BiGe2La6 in Immm by r2SCAN meta-GGA => states at Fermi level with spin-orbit coupling 0.72 per eV per atom
TlBaFe2Cl8 in C2/m by r2SCAN+U+rVV10 => states at Fermi level with spin-orbit coupling 0.71 per eV per atom